r2SCAN+rVV10 run on acetic acid adsorbed on AlN(0001), with OH on three in four of the top Al atoms and H2O on the rest, molecularly adsorbed at 1.00 per nm² (remark: the slab has an unscreened polarization field; the surface is metastable, as it has a lower form; at best metastable, as a reacted form is lower in r2SCAN+rVV10) finished: surface deformation energy = 0.57 eV, adsorbate distortion energy = 0.29 eV, interaction energy (E_int) of the distorted fragments, adsorbate and surface = -1.79 eV, dispersion component of the adsorption energy from the nonlocal correlation functional = -0.18 eV
r2SCAN+rVV10 run on SiMe2(NMe2)2 adsorbed on chlorinated rutile TiO2(110), with 2.6 terminal Cl and 2.6 bridging Cl per nm², molecularly adsorbed at 0.87 per nm² (remark: the gap nearly closes, so it's sensitive to the cell and method) finished: surface deformation energy = 0.14 eV, adsorbate distortion energy = 0.07 eV, interaction energy (E_int) of the distorted fragments, adsorbate and surface = -1.19 eV, dispersion component of the adsorption energy from the nonlocal correlation functional = -0.57 eV
r2SCAN+rVV10 run on ZrCl4 adsorbed on bare 4H-SiC(11-20), molecularly adsorbed at 0.93 per nm² finished: surface deformation energy = 0.65 eV, adsorbate distortion energy = 1.79 eV, interaction energy (E_int) of the distorted fragments, adsorbate and surface = -5.53 eV, dispersion component of the adsorption energy from the nonlocal correlation functional = -0.58 eV, ΔE_ZPE on adsorption = 0.03 eV, top harmonic vibrational wavenumber of the adsorbate = 419 cm^-1